Calculated properties

At the r2SCAN+rVV10 with HSE06 band edges level, a NiSi (111)/Bi₂O₂Se (101) Schottky contact, fit 2 (remark: this method failed a lab check: a barrier's change between two metals on one substrate) shows an electron barrier of -0.408 eV and a hole barrier of 1.36 eV.
According to r2SCAN with hybrid band edges, amorphous Ca0.9Al0.1O1.05 on GaN (remark: a learned potential made the glass; this method failed a lab check: barrier for electrons) has an electron barrier of 1.26 eV.
According to r2SCAN+rVV10, a film of In (101) on V₂GaC (0001) has a work of separation of 2.85 J/m², a shortest distance across of 2.68 Å and a contact potential of -0.936 eV.
According to r2SCAN+rVV10 with HSE06 band edges, PbBi2Te4 on WSe2 (remark: this method failed a lab check: barrier for holes) has a hole barrier from the lower sheet into the upper of 0.316 eV.
According to r2SCAN, spinel ZnIn₂O₄ has a net magnetic moment of 0.00 μB per atom.
At the r2SCAN+rVV10 with HSE06 band edges level, C2/m TaAs2(20-1) on P-3m1 HfS2(0001) (remark: this method failed a lab check: a barrier's change between two metals on one substrate) shows an electron barrier of 0.377 eV and a hole barrier of 1.47 eV.
According to r2SCAN, a (100) slab of Er₃AlC [Pm3̄m, No. 221] has a surface energy of 1.31 J/m².
According to r2SCAN+rVV10, a film of InP (110) on InGaO₃ (112̄0) has a work of separation of 1.12 J/m², a shortest distance across of 2.10 Å and an interface dipole of 0.927 eV.